compound	case	theory	remark	per-solute average segregation energy vs. the ground-state site in bulk Mo, negative if bound [eV]
N at the 52.2° Σ75 (3 4̄ 0)/(2 1̄1 10) asymmetric GB in bcc Mo	minimum-energy arrangement found, solute density 1.34 atoms nm⁻²	r2SCAN	not checked against measurements	-2.13